Calculated properties

PBEsol gives Ta$_{2}$OsAl$_{3}$ (21-30) in P6$_{3}$/mmc a surface energy of 2.27 J/m².

r2SCAN predicts that the (111) surface of Lu2Si2O7 in C2/m has a surface energy of 1.39 J/m².

r2SCAN predicts that K$_{2}$NbSbO$_{6}$ (210) in Fm-3m has a surface energy of 1.19 J/m².

r2SCAN gives Na$_{3}$Ca$_{4}$(N$_{3}$)$_{3}$F$_{8}$ (31-1) in C2/m a surface energy of 0.35 J/m².

r2SCAN gives CaRhSn$_{2}$ (021) in Cmcm a surface energy of 0.82 J/m².

r2SCAN predicts that Zn$_{10}$Ni$_{3}$O$_{16}$ (10-1) in C2/m (non-spin-polarized) (remark: may be polar) has a surface energy of 1.20 J/m².

r2SCAN predicts that Ba$_{3}$Sr$_{2}$Ge$_{2}$N$_{6}$ (110) in C2/c has a surface energy of 0.71 J/m².

r2SCAN predicts that orthorhombic Sr$_{2}$Si (001) in Pnma has a surface energy of 0.58 J/m².

r2SCAN gives Ba$_{3}$Ga$_{3}$N$_{5}$ (-111) in P-1 a surface energy of 0.66 J/m².

PBEsol gives ScTi$_{2}$Os$_{3}$ (103) in P4/mmm a surface energy of 2.93 J/m².

r2SCAN predicts that the (10-11) surface of BaAg2 in P6/mmm has a surface energy of 0.52 J/m².

r2SCAN gives the (100) surface of BaLaGa3O7 in Cmm2 a surface energy of 1.27 J/m².

r2SCAN predicts that Zr$_{2}$Al$_{5}$Si (100) in C2/m has a surface energy of 1.74 J/m².

PBEsol gives BeAl$_{3}$ (210) in Pm-3m a surface energy of 1.14 J/m².

r²SCAN+rVV10 gives Cs$_{2}$HgSiTe$_{4}$ (110) in C2 a surface energy of 0.18 J/m².

r2SCAN predicts that PtHfO$_{4}$ (010) in Cmmm has a surface energy of 1.17 J/m².